Computed values

PET-OMat-S+D3(BJ) (machine-learned potential) predicts that A-type Lu2O3 has a Voigt–Reuss–Hill shear modulus of 53.45 GPa, a Hill-averaged Young's modulus of 144.6 GPa, a single-crystal elastic constant C11 of 284.9 GPa, a single-crystal elastic constant C12 of 162.6 GPa, a single-crystal elastic constant C13 of 112.5 GPa and a single-crystal elastic constant C33 of 188.2 GPa. In the lab, Lu2O3 (Ia-3) shows a Young's modulus of 200 GPa (ceramic). In the lab, Lu2O3 (Mn2O3 type, Ia-3) shows a shear modulus of 69.31 GPa (polycrystal, 293 K, 96% dense, resonance).
GGA-PBEsol predicts that Cs2TiF6 (space group #164) has a theoretical smallest valence-to-conduction band gap at the same k-point of 4.952 eV.
r2SCAN meta-GGA gives spinel-type HgAl2Se4 a Hill-averaged Poisson ratio of 0.328, a polycrystalline longitudinal sound velocity of 4.287 km s⁻¹, a transverse sound velocity vt of the polycrystalline aggregate of 2.171 km s⁻¹ and a Debye characteristic temperature from elastic data of 254.5 K.
SCAN predicts that ZnCd2F2Br4 (space group #123) (remark: doubtful: it includes the strain energy of another functional's geometry) has a formation energy from the elements of -1.42 eV atom⁻¹.
GGA-PBEsol predicts that Ca2Ni6P5 (space group #139) (-1.5% strain applied along the [001] axis) has a cell parameter a of 3.843 Å, a length of lattice vector c of 23.24 Å, a ρ of 5.683 g cm⁻³, an average nearest-neighbor distance of 2.349 Å, a minimum first-shell distance around Ca of 2.936 Å and a distance from calcium to the furthest atom in its first coordination sphere of 2.987 Å.
MACE-MPA-0 (machine-learned potential) gives HfWO5 (space group #38) (remark: without LO-TO splitting) a highest optical phonon frequency at Γ of 833 1/cm.
GGA-PBEsol gives HfMo3N4 (space group #164) (under +2.25% shear between [1-100] and [0001]) a theoretical bandgap of 0.00 eV.
DFT-LDA predicts that Mg4SnSiO8 (space group F-43m) (+3% biaxial strain in the (001) plane) (remark: doubtful) has a directionally averaged hole effective mass (harmonic mean) of 3.136 m₀.
GGA-PBE gives ordered Mn5Ge1.5Si1.5 (space group #189) an average volume per atom of 13.0 Å³ per atom.
r2SCAN meta-GGA gives Sn6SSe3Te2 (space group #12) ((001) biaxial strain, ε = +1.2%) a distance from tellurium to the furthest atom in its first coordination sphere of 3.233 Å and a strain perpendicular to the (001) plane of -0.992 %.
GGA-PBEsol gives nitratine (NaNO3) (space group R-3c) (+1.5% biaxial strain in the (0001) plane) an elastic strain energy of 0.796 meV atom⁻¹ and an average of the two in-plane principal stresses (tension taken as positive) of 0.925 GPa.
MACE-MPA-0 (machine-learned potential) predicts that Pb2HgB2O6 (space group #166) has an average volume per atom of 14.1 Å³ per atom.